Calculated properties

compound, case, method, remark, result
CCHC(ads) on Rh(211), -, RPBE//rev-vdW-DF2, the same calculation in rev-vdW-DF2 missed its lab check, energy of formation from CH4(g) and H2(g) 4.45 eV
"fluorinated wurtzite ZnO(10-10), with 11.9 F per nm²", "surface Zn atom (bonded to 3 O and F, and to O of the adsorbate; 2.5 Å below the adsorbate-free surface's top heavy atom) beside reacted HCOOH (split into CHO2 (on Zn) and H (on O)), areal coverage of 0.75 per square nanometer", r²SCAN on r²SCAN+rVV10 geometries, "the surface is metastable, as it has a lower form; other products may be lower", ground-state partial charge on Zn from Bader analysis 1.36 e; q_Bader(Zn) with the core hole (hole charge included) 1.95 e
(101) surface of α-cristobalite SiO2 with 4.9 Q³ silanols per nm², "reaction O-H* + TiI4 → O-TiI3* + HI (first ligand exchange), slab area 1.63 nm² per cell", HSE06-D3(BJ)//r²SCAN+rVV10 with a ωB97M-V cluster correction, r2SCAN+rVV10 missed its lab check on barriers, "energy barrier relative to the adsorbed reactants 0.78 eV; ΔE_TS (vs. separated reactants) -0.21 eV; back-reaction barrier from the surface-bound products 0.93 eV; overall barrier height including desorption, max(E_j − E_i) over all states i and later states j 0.78 eV"
"β-Si3N4(0001) (NH2: 6.0 nm⁻², NH: 6.0 nm⁻²)", "band of the antisymmetric Si-N stretch of N bonded to Hf and two Si (one mode per cell) at the reacting site after the step N-H* + Hf(OMe)4 → N-Hf(OMe)3* + MeOH, supercell cross-section 1.5 nm²", rev-vdW-DF2, such values missed their lab check in r2SCAN+rVV10; the product may have lower forms, harmonic vibrational wavenumber ν̃ 1051 cm-1
low-density non-crystalline InGaZnO4 (mass density 5.53 g/cm³), "O atom (bonded to 2 In and 1 Ga; 3.93 Å from the defect) at interstitial H (charge -1; as H on metal; nearest metals Ga at 1.6 Å, Zn at 2.0 Å, Ga at 2.6 Å, Zn at 3.1 Å and In at 3.2 Å)", r²SCAN, such values missed their lab check; a learned potential made the glass; usually not the lowest form at this charge, ¹⁷O quadrupolar coupling constant C_Q 4.90 MHz; quadrupolar asymmetry parameter η_Q 0.20
CCHCHCCCH2CH2CO(ads) on Ru(0001), -, rev-vdW-DF2, -, nearest surface Ru distance from adsorbate C 2.00 Å; nearest surface Ru distance from adsorbate O 2.14 Å; d_max(C-C) within the adsorbate 1.53 Å; adsorbate C–O bond length 1.27 Å
Ta(N(CH3)2)5 adsorbed on N-terminated ε-TaN(10-11), -, optB88-vdW//rev-vdW-DF2, "the same calculation in rev-vdW-DF2 missed its lab check; some starts fell apart, so it may be short-lived", "E_ad (negative = bound) -2.83 eV; reaction energy to form it from solid tantalum and gaseous CH4, NH3 and H2 5.20 eV"
dissociative electron attachment to gas-phase GeCl2(NH3) producing GeCl2⁻ and NH3, -, PBE0-D3(BJ)//ωB97X-D3(BJ), not checked against measurements, thermodynamic energy threshold E_thr at 0 K -0.59 eV
perovskite-type KTaO3, "(001) film at 0% biaxial strain, space group Pm-3m", LDA, not checked against measurements, "energy of the strained cell relative to the stress-free cell 0.0 meV per formula unit; avg. in-plane stress (tensile +, compressive −) 0.0 GPa"
a-InGaO (In:Ga = 3:1), "O atom (neighbours Ga at 1.91 Å (which has 5 O), Ga at 1.93 Å (5 O), In at 2.13 Å (5 O); 3.03 Å from the defect) at an O vacancy (charge 0; the missing O was bonded to 1 In and 2 Ga; nearest metals Ga at 2.0 Å, In at 2.0 Å, Ga at 2.7 Å, Ga at 3.2 Å and In at 3.5 Å)", r²SCAN with half a core hole, such values missed their lab check; a learned potential made the glass, "O K-edge XANES onset shift (same atom, with defect minus without) 0.28 eV; shift in the center of gravity of the O K-edge absorption relative to the same atom without the defect 0.04 eV"
Al atom inserted into amorphous Al2SiO5, averaged over the lowest-energy site in each cell, r²SCAN+rVV10 on r²SCAN geometries, "not checked against measurements; a learned potential made the glass; a charge between them is left out, as it didn't stay on the guest", (3+/+) transition level above the valence band 2.70 eV
"GaN (wurtzite), Y content 8.33% of cation sites", "(0001) film, ε_xx = ε_yy = +3%, single SQS cell (Ga44Y4N48), single ferroelectric domain", GGA-PBEsol, not checked against measurements, "piezoelectric stress constant e33 1.54 C/m²; piezoelectric stress constant e31 -0.23 C/m²; piezoelectric stress constant e15 -0.13 C/m²; e31,f -0.74 C/m²"
polar orthorhombic (Pca21) HfO2 with In on 6.25% of the cation sites and Ta on 6.25% of the cation sites, "mechanically free, single SQS configuration Hf28In2Ta2O64, uniform polarization flip, spacer layers turn polar and polar layers turn into spacers", r²SCAN+rVV10, -, mean anion shift relative to the cation sublattice 0.570 Å; average dynamical charge per anion along the switching path -1.95 e
gaseous LaBr⁺, "doublet, cation of: lanthanum monobromide", ωB97X-D3(BJ), -, R_La–Br 2.618 Å
gaseous TeF5, name: tellurium pentafluoride, CCSD(T)//ωB97X-D3(BJ), -, adiabatic electron affinity E_ea 5.21 eV
a Zn vacancy with added 2 H near the interface of amorphous HfO2 on amorphous InGaZn4O7, 2.2 Å into the amorphous InGaZn4O7 from interface 1, TASK, one site in one model; shallow levels aren't counted; the passivant doesn't stay bonded at the defect; the defect moves or rebonds away from this site; includes a wider rearrangement of the stack, "stable charge state at the a-InGaZn4O7 VBM 3 e; equilibrium defect charge in the n-type limit, E_F = E_C of amorphous InGaZn4O7 0.00 e"